Simulation summary

1. hydroxylated α-cristobalite SiO$_{2}$(101) (single silanols, 4.9 OH/nm²), band of the antisymmetric Si-O stretch of O bonded to Mg and two Si (one mode per cell) at the reacting site after the step Mg-O-H* + HfCl4 → Mg-O-HfCl3* + HCl (earlier: MgCp2 binds at O-H and loses Cp as CpH, then H2O replaces the grafted group's Cp with OH, releasing CpH), 1.6 nm² per periodic cell: DFT (PBEsol) (remark: not checked against measurements; the product may have lower forms) infrared intensity (per cell, field normal to the surface) 26 km/mol